formula	system	theory	remark	V_built-in (top-electrode minus bottom-electrode electron barrier, zero electric displacement) [V]
short-circuited Pt(111)/Hf₀.₅Zr₀.₅O₂(111)/Pt(111) capacitor with the film in the ferroelectric Pca2_1 phase	6 cation planes thick, ordered alloy, fcc Pt strained to fit the film, abrupt single-domain model, polarization counted from cubic fluorite, with W in place of all the outermost cations and 1 O added for each outermost cation at its top interface	TASK on r2SCAN+rVV10 geometries	not checked against measurements; an electrode reconstructed; sensitive to spin; such voltages were far off in lab checks, mostly with the wrong sign	-0.38
Pt(111)/w-Al₀.₆₇Sc₀.₃₃N(0001)/Pt(111) capacitor in short circuit	8 cation planes thick, ordered alloy with zigzag chains of the rarer cation, fcc Pt strained to fit the film, abrupt single-domain model, with Hf in place of all the outermost cations at its top interface	LDA on r2SCAN+rVV10 geometries	not checked against measurements; such voltages were far off in lab checks, mostly with the wrong sign	-0.02
short-circuited TiN(111)/Pca2_1-Hf₀.₅Zr₀.₅O₂(001)/TiN(111) heterostructure with each electrode terminated by its Ti plane	8 cation planes thick, ordered alloy, rock-salt TiN strained to fit the film, abrupt single-domain model, polarization counted from cubic fluorite, with 1/2 O added and 1/2 H added for each outermost cation at its top interface	PBEsol on r2SCAN+rVV10 geometries	not checked against measurements; such voltages were far off in lab checks, mostly with the wrong sign	0.25
a shorted capacitor of polar (Pca21) Hf0.5Zr0.5O2 (111) between Ru(0001) electrodes	6 cation planes thick, ordered alloy, hcp Ru strained to fit the film, abrupt single-domain model, polarization counted from cubic fluorite, with Zr in place of all the outermost cations at its top interface	LDA on r2SCAN+rVV10 geometries	not checked against measurements; such voltages were far off in lab checks, mostly with the wrong sign	0.04
a shorted capacitor of polar (Pca21) Hf0.5Zr0.5O2 (001) between RuAl(110) electrodes	8 cation planes thick, ordered alloy, CsCl-type RuAl strained to fit the film, abrupt single-domain model, polarization counted from cubic fluorite, with 1/2 O removed and 1/2 F added for each outermost cation at its top interface	LDA on r2SCAN+rVV10 geometries	not checked against measurements; such voltages were far off in lab checks, mostly with the wrong sign	0.17
short-circuited Ir(111)/Hf₀.₅Zr₀.₅O₂(111)/Ir(111) capacitor with the film in the ferroelectric Pca2_1 phase	6 cation planes thick, ordered alloy, fcc Ir strained to fit the film, abrupt single-domain model, polarization counted from cubic fluorite, with 1/2 N added for each outermost cation at its top interface	TASK on r2SCAN+rVV10 geometries	not checked against measurements; such voltages were far off in lab checks, mostly with the wrong sign	0.41
a shorted capacitor of polar (Pca21) Hf0.5Zr0.5O2 (001) between O-ended RuO2(100) electrodes	8 cation planes thick, ordered alloy, rutile RuO2 strained to fit the film, abrupt single-domain model, polarization counted from cubic fluorite, with 1/2 H added for each outermost cation at its top interface	LDA on r2SCAN+rVV10 geometries	not checked against measurements; an electrode reconstructed; sensitive to spin; such voltages were far off in lab checks, mostly with the wrong sign	-0.16